First-principles data

Calculations on VWC₂ [Pmm2] with MACE-MPA-0 (machine-learned potential) (remark: without LO-TO splitting) yield an ω_max(Γ) of 606 cm-1.
With r2SCAN, we obtain for RhYLiSb [F-43m] a heat of formation of -0.94 eV atom⁻¹.
With GW (G0W0@HSE06), we obtain for ordered BCl₁.₅I₁.₅ [Pm] (at 3 GPa) a calculated bandgap of 5.03 eV.
With MACE-MPA-0 (machine-learned potential), we obtain for In₂Sc₂C [R-3m] (remark: without LO-TO splitting) an ω_max(Γ) of 404 cm-1.
Calculations on Lu₃TeS₂ [P-3m1] with HSE06 yield a c33 of 129.5 GPa, a c44 of 65.86 GPa, a ν (Hill average) of 0.310, a polycrystalline longitudinal sound velocity of 3.967 km/s, a speed of sound (shear waves, polycrystal) of 2.082 km/s and a ΘD (elastic) of 247.7 K.
With PET-OMAD-S (machine-learned potential), we obtain for Ta2WMo [P4/mmm] a bulk elastic modulus of 224 GPa.
With r2SCAN+D3(BJ), we obtain for ordered Si₀.₅Ge₀.₅SSe [Imma] (remark: doubtful) a hole conductivity effective mass (directional harmonic mean) of 1.099 m_0.
Calculations on GaMg₂Si [Amm2] (-0.75% uniaxial strain along [100]) with r2SCAN yield a V/N of 19.1 Å³/atom.
Calculations on Ni₂PdRu [P4/mmm] (on the lattice of MnPdNi2) with HISS (remark: doubtful: the cells may be in different spin or electronic states, so their differences needn't come from the stated change) yield a mean density of states in a window of roughly ±0.2 eV centred on EF of 0.406 states/eV per atom.
Calculations on CuScS₂ [P3m1] with r2SCAN (remark: without LO-TO splitting) yield an ω_max(Γ) of 371 cm-1.
Calculations on TaIr2Ga [P4/mmm] with PBEsol yield a lowest zone-center optical phonon frequency (negative if imaginary) of 94.15 cm-1, a basal-plane resistivity due to electron-phonon scattering at 300 K of 8.413 μΩ cm, a phonon-limited resistivity along the c axis at 300 K of 7.803 μΩ cm, an electron-phonon coupling parameter of 0.431 and a mean free path of electrons at 300 K of 16.62 nm.
Calculations on ordered Mg₀.₇₅Zn₀.₂₅O [P4/nmm] (-0.75% biaxial strain in the (001) plane) with r2SCAN yield a Tr(κL)/3 at 300 K of 21.69 W/m-K, a κL perpendicular to c at 300 K of 24.47 W/m-K, a κph ∥ c at 300 K of 16.12 W/m-K and a mean κ_lat of the monoisotopic crystal at T = 300 K of 22.61 W/m-K.
Calculations on ReVS₃Te [P3m1] (on the lattice of MoReS3Te) with HSE06+D3(BJ) yield a mean density of states in a window of roughly ±0.2 eV centred on EF of 0.333 states/eV per atom, a spin polarisation in the vicinity of the Fermi level of -30.07 % and a highest spin magnetic moment among all atomic sites of 0.846 μB.
With r2SCAN, we obtain for Au₂Ni₃Y [P6/mmm] a lowest zone-center optical phonon frequency (negative if imaginary) of -40.47 cm-1.
With PET-OMAD-S (machine-learned potential), we obtain for BeMgSbH [P3m1] a bulk elastic modulus of 60 GPa.
Calculations on Ag3Al [Pmm2] with PBEsol (remark: doubtful) yield an avg. Fermi velocity vF of 8.869 10⁵ m/s.